{"compound": "Ti5Ru4Rh", "space_group": "P4/mmm, No. 123", "method": "HSE", "theoretical band gap [eV]": 0.00}
{"compound": "ZrTi2SnSe8", "space_group": "P2/m, No. 10", "method": "HSE06+D3(BJ)", "theoretical band gap [eV]": 0.20}
{"compound": "Zr3O", "space_group": "R-3c", "system": "(10-10) surface, 8.1 Å film", "method": "r²SCAN", "theoretical band gap [eV]": 0.00}
{"compound": "thulium", "space_group": "Fm-3m, No. 225", "system": "(001) surface plane, 7.5 Å thin film", "method": "GGA-PBEsol", "theoretical band gap [eV]": 0.00, "expt.": "bulk Tm (phase not stated): band gap 0 eV (metallic, no gap)"}
{"compound": "Ga6P2As3Sb", "space_group": "Cm, No. 8", "method": "GLLB-SC", "theoretical band gap [eV]": 0.77}
{"compound": "AuIn6Bi2", "space_group": "P2/m, No. 10", "system": "(110) surface plane, 7.6 Å thin film", "method": "HSE", "theoretical band gap [eV]": 0.00}
{"compound": "MgLaYAl", "space_group": "F-43m, No. 216", "system": "(110) surface plane, 10.6 Å thin film", "method": "HSE", "theoretical band gap [eV]": 0.00}
{"compound": "Cs2TcBr6", "space_group": "Fm-3m, No. 225", "system": "(110) surface plane, 11.1 Å thin film", "method": "HSE", "theoretical band gap [eV]": 0.00}
{"compound": "AgAu5Ge2", "space_group": "Amm2, No. 38", "method": "r²SCAN", "theoretical band gap [eV]": 0.00}
{"compound": "CoPdNi4", "space_group": "P3m1", "system": "(11-20) surface, 5.1 Å film", "method": "HSEsol", "theoretical band gap [eV]": 0.00}
{"compound": "Y6CoCu5", "space_group": "Immm, No. 71", "system": "(001) surface plane, 14.4 Å thin film", "method": "HSE12", "theoretical band gap [eV]": 0.00}
{"compound": "NaGeBiTe3", "space_group": "P3m1, No. 156", "system": "(11-20) surface plane, 4.3 Å thin film", "method": "HSE", "theoretical band gap [eV]": 1.87}
{"compound": "Ru4Ir3RhCo6", "space_group": "Pm, No. 6", "method": "GGA-PBEsol", "theoretical band gap [eV]": 0.00}
{"compound": "CaAu4Ag2", "space_group": "I4/mmm, No. 139", "system": "(101) surface plane, 12.8 Å thin film", "method": "HISS", "theoretical band gap [eV]": 0.00}
{"compound": "RuFeIr3", "system": "(001)-oriented film, ~10 Å thick, indexed on the ordered crystal's axes, outermost Ir replaced by Co", "method": "HSE", "theoretical band gap [eV]": 0.00}
{"compound": "IrNi", "space_group": "I41/amd, No. 141", "method": "r²SCAN", "theoretical band gap [eV]": 0.00}
{"compound": "Rh4Pd", "space_group": "Immm", "method": "HSEsol", "theoretical band gap [eV]": 0.00}
{"compound": "Cu5Zn2Al", "space_group": "I4/mmm, No. 139", "system": "(100) surface plane, 9.3 Å thin film", "method": "HSE12s", "theoretical band gap [eV]": 0.00}
{"compound": "TeSe2", "space_group": "C2, No. 5", "system": "nanosheet, 3 monolayers", "method": "r²SCAN+D3(BJ)", "theoretical band gap [eV]": 1.31}
{"compound": "Ca2ZrO4", "space_group": "Pbam, No. 55", "system": "(100) surface plane, 11.4 Å thin film", "method": "r²SCAN", "theoretical band gap [eV]": 3.12}
{"compound": "HfAuIn", "space_group": "Cmcm, No. 63", "system": "(001) surface plane, 6.8 Å thin film", "method": "HSE", "theoretical band gap [eV]": 0.00}
{"compound": "Ag4ZnIn2", "space_group": "C2/m, No. 12", "system": "(001) surface plane, 14.6 Å thin film", "method": "HSE", "theoretical band gap [eV]": 0.00}
{"compound": "Cd3Hg2Se5", "space_group": "R3m, No. 160", "system": "(11-20) surface plane, 8.6 Å thin film", "method": "HSEsol", "theoretical band gap [eV]": 1.69}
{"compound": "Sr2Ca2SbBiO", "space_group": "I4mm, No. 107", "system": "(100) surface plane, 4.8 Å thin film", "method": "HSE", "theoretical band gap [eV]": 0.96}
{"compound": "Tl3ClBr2", "space_group": "Immm, No. 71", "method": "mTASK", "theoretical band gap [eV]": 4.78}
{"compound": "SrLaCo", "space_group": "Cmcm, No. 63", "system": "(100) surface plane, 3.9 Å thin film", "method": "HSE", "theoretical band gap [eV]": 0.00}
{"compound": "Ca2Ru3O8", "space_group": "C2/m, No. 12", "system": "(110) surface plane, 14.9 Å thin film", "method": "GGA-PBEsol", "theoretical band gap [eV]": 0.00}
{"compound": "V3SnSe8", "space_group": "P-3m1, No. 164", "method": "r²SCAN+D3(BJ)", "theoretical band gap [eV]": 0.00}
{"compound": "Sr2Cu", "space_group": "C2/m, No. 12", "method": "HSE", "theoretical band gap [eV]": 0.00}
{"compound": "Ga2AlP2Sb", "space_group": "Cm, No. 8", "system": "(010) surface plane, 6.0 Å thin film", "method": "GW (G0W0 from r²SCAN)", "theoretical band gap [eV]": 1.36}
{"compound": "Bi2Sb6Te9S3", "space_group": "Pm, No. 6", "method": "CAM-B3LYP", "theoretical band gap [eV]": 3.10}
{"compound": "Bi2TaNbO8", "space_group": "P2", "method": "r²SCANh", "theoretical band gap [eV]": 3.41}